Calculated properties

With DFT (PBE), we obtain for the neutral Ti vacancy (V_Ti) (site 2 of 2) in Ti3GeO8 (space group P2/m) (48-atom supercell, referenced to the pure elements) a formation enthalpy of 14.1 eV.
Calculations on MnCu5 (space group P2/m) with DFT (PBE) yield a formation energy of 0.1 eV per atom.